Simulation summary

formula, system, method, remark, result
"rearranged surface-fluorinated m-ZrO2(-111) slab bearing F, with HF adsorbed at an areal density of 0.8 nm⁻²", lateral cell area of 1.33 nm², r²SCAN+rVV10, "a rebuilt layer, which a real surface needn't reach", mean atoms-in-molecules (AIM) charge by Bader partitioning for added F with Zr coordination number 2 -0.75 e; mean length of the F-Zr bonds formed by added F with Zr coordination number 2 2.132 Å
CsCl-type RuAl Σ3 (55-1)/(117)[1-10] asymmetric tilt grain boundary, -, DFT (r2SCAN), not checked against measurements, work of separation per unit area 3.63 J m-2
gas-phase dissociation La(vinyl)Cl2⁻ → La(vinyl)Cl + Cl⁻, -, ωB97M-V//ωB97X-D3(BJ), not checked against measurements, dissociation energy (T = 0 K) 2.82 eV
monoclinic gallium sesquioxide, "C_O–H_i pair, charge 0, spin 1/2, on the O site with 3 Ga at a mean 1.91 Å, about Cs symmetry, nucleus: O with 3 Ga at 1.83 to 1.97 Å, 3.03 Å from the atom with the most spin, mean of 2 alike", DD-PBE0 on HSE06 geometries, this charge is never the stable one, ¹⁷O isotropic hyperfine coupling constant -20.3 MHz; anisotropic ¹⁷O hyperfine coupling constant b (A∥ = a + 2b) -7.26 MHz; eQV_zz/h at the ¹⁷O nucleus 5.50 MHz; spin density integrated over the atom's Voronoi cell 0.044 electrons